Simulation summary

- La₂CoSnO₆ in C2/m: r2SCAN+U total magnetic moment per atom 0.00 Bohr magnetons per atom
- KAu₄In₂ in I4/mcm: r²SCAN total DOS at the Fermi energy calculated with SOC 0.25 per eV per atom